{"compound": "surface reaction SiCl₃CH₃* → CH₃* + SiCl₃* on tetragonal MoSi₂(110) (Mo/Si termination)", "method": "rev-vdW-DF2", "remark": "not checked against measurements", "reaction energy (each species adsorbed separately) [eV]": 0.50}
{"compound": "Ir(cod)(Cp)* + O* → Ir(cyclo[CCH₂CH₂CHCHCH₂CH₂CH])(Cp)* + OH* on Ir(100)", "system": "cod: 1,5-cyclooctadiene", "method": "rev-vdW-DF2", "remark": "this method puts whole depositions too far uphill; an adsorbate's ring lies on the surface, and has nearly left its metal", "reaction energy (each species adsorbed separately) [eV]": -3.37}
{"compound": "reaction cyclo[CCCHCHCHCH]* → cyclo[CCCCHCHCH]* + H* on Si-terminated tetragonal WSi2(112) precovered with 14.5 Si per nm²", "system": "in-plane cell area 1.24 nm²", "method": "RPBE//rev-vdW-DF2", "remark": "not checked against measurements; the surface itself rearranges; an adsorbed state may be short-lived; the layer rearranges into a lower form than its reference; the search may have missed a lower arrangement of the layer", "reaction energy (each species adsorbed separately) [eV]": 0.48}
{"compound": "surface reaction HCOOH_ads → COOH_ads + H_ads on Rh(111) with 3.0 × 10¹⁴ cm⁻² of preadsorbed PF₃", "system": "in-plane cell area 1.01 nm²", "method": "r2SCAN+rVV10//rev-vdW-DF2", "remark": "not checked against measurements; the slab's lower magnetic state isn't used", "reaction energy (each species adsorbed separately) [eV]": -0.73}
{"compound": "β-Si₃N₄(0001) with NH₂ and NH coverages of 6.0 and 6.0 nm⁻²", "system": "etch step (*N)GeF3 + HF(g) → *NH + GeF4(g) (HF breaking the last Ge-N back bond; once the site has reacted with 2 HF; Ge in place of the reacting Si atom; the site also has a dative bond to *NH; the site also has a dative bond to *NH2), simulation cell of 1.50 nm²", "method": "HSE06-D3(BJ)//r2SCAN+rVV10", "remark": "not checked against measurements; other bonds change too; the reference surface relaxed to a lower form", "reaction energy (from the separated reactants to the separated products) [eV]": 0.63}
{"compound": "splitting of chemisorbed CH₃O into adsorbed HCHO and a hydrogen adatom on Al-terminated NiAl(100)", "method": "optB88-vdW//rev-vdW-DF2", "remark": "not checked against measurements", "reaction energy (each species adsorbed separately) [eV]": -0.14}
{"compound": "bond-breaking step that turns adsorbed AlHCl into adsorbed AlH plus chlorine adatom on Al/Ru-terminated RuAl(110)", "method": "RPBE//rev-vdW-DF2", "remark": "this method puts whole depositions too far uphill", "reaction energy (each species adsorbed separately) [eV]": 1.04}
{"compound": "surface reaction CH₃CH₂I_ads → C₂H₅_ads + I_ads on Ru(0001) with 2.9 × 10¹⁴ cm⁻² of preadsorbed CH₂CHCH₂", "system": "in-plane cell area 1.02 nm²", "method": "r2SCAN+rVV10//rev-vdW-DF2", "remark": "not checked against measurements", "reaction energy (each species adsorbed separately) [eV]": -1.89}
{"compound": "the reaction Al(N(CH3)2)(dmap)* → Al(N(CH3)2)* + dmap* on Al-terminated Ni2Al3(10-11)", "system": "dmap: 1-dimethylamino-2-propoxide", "method": "RPBE//rev-vdW-DF2", "remark": "this method puts whole depositions too far uphill", "reaction energy (each species adsorbed separately) [eV]": 0.20}
{"compound": "the reaction CHCHC* → CHC* + CH* on Si-terminated HfSi(210) (axes b < c < a)", "method": "RPBE//rev-vdW-DF2", "remark": "not checked against measurements", "reaction energy (each species adsorbed separately) [eV]": 0.67}
{"compound": "bond-breaking step that turns adsorbed HfBr₂ into adsorbed HfBr plus bromine adatom on Hf/N-terminated HfN(100)", "method": "optB88-vdW//rev-vdW-DF2", "remark": "this method puts whole depositions too far uphill", "reaction energy (each species adsorbed separately) [eV]": 0.81}
{"compound": "F-terminated Si(100)-(2×1) (one F per dimer atom)", "system": "etch step (*Si)2CF2 + HF(g) → (*Si)CHF2 + *SiF (HF breaking the C-Si back bond; once the site has reacted with 1 F2; C in place of the reacting Si atom), simulation cell of 1.18 nm²", "method": "RPBE//r2SCAN+rVV10", "remark": "not checked against measurements", "reaction energy (from the separated reactants to the product, at the best site found) [eV]": -0.69}
{"compound": "GaN (101̄0) surface, otherwise clean", "system": "reaction H2O(g) + CH3* → OH* + CH4(g) (exchange with a surface group; the molecule's H atom bonds to the surface group's C atom, and the rest of the molecule stays on the surface) at a surface Ga atom, H* on an N next to the site, 1.32 nm² cell", "method": "RPBE//r2SCAN+rVV10", "remark": "not checked against measurements", "reaction energy (from the separated reactants to the separated products) [eV]": -0.81}
{"compound": "Al(C₂H₅)₂* dissociating to Al(C₂H₅)* + C₂H₅* on Al/Cu-terminated η2 CuAl(001) in the b < c < a axis convention", "method": "RPBE//rev-vdW-DF2", "remark": "this method puts whole depositions too far uphill", "reaction energy (each species adsorbed separately) [eV]": -0.43}
{"compound": "glassy phosphosilicate network of composition Si₃₂P₄O₇₄ with 0.125 P atoms per Si", "system": "reaction P-O + CH3OH → P-OCH3 + H-O of one molecule with one P-O bond, minimum over the sampled bonds of this type", "method": "r2SCAN+rVV10", "remark": "this method missed its lab check on reaction energies; the glass is a bond-switching model", "reaction energy (from the free gas and the empty glass, negative if favourable) [eV]": -0.93}
{"compound": "bond-breaking step that turns adsorbed SiH₃CH₂CHCH₂ into adsorbed SiH₂CH₂CHCH₂ plus hydrogen adatom on Co/Si-terminated CoSi₂(110)", "method": "optB88-vdW//rev-vdW-DF2", "remark": "not checked against measurements", "reaction energy (each species adsorbed separately) [eV]": -0.75}